{"formula": "NH₂/NH-terminated β-Si₃N₄(0001) with 6.0 NH₂ nm⁻² and 6.0 NH nm⁻²", "case": "surface N atom (bonded to 2 Si, and to Hf of the adsorbate; 1.4 Å below the adsorbate-free surface's top heavy atom) beside the adsorbed product of the step Hf-N-H* + TiCl4 → Hf-N-TiCl3* + HCl (earlier: HfCl4 binds at N-H and loses Cl as HCl, then NH3 replaces the grafted group's Cl with NH2, releasing HCl (three times)), coverage 0.67 per nm²", "xc": "r2SCAN+rVV10", "remark": "the product may have lower forms", "interatomic distance between bonded N and Si atoms [Å]": 1.70, "nitrogen–hafnium bond distance to the adsorbate [Å]": 2.14}